First-principles data

crystal, space group, case, functional, magnetic moment [Bohr magnetons per atom]
Ag2CrGaF8, Cmmm, -, DFT-HSE06, 0.25
trigonal HfZrVS₆, P312, "sheet, 1-layer-thick film", r2SCAN+D3(BJ), 0.11